Computed values

Task: estimate the r²SCAN result for wolframite-type zinc tungsten oxide.
Answer: electronic permittivity by r2SCAN 4.90

Q: What does r²SCAN give for Al2GaN3 (space group P61)?
A: The electronic permittivity by r2SCAN is 4.57.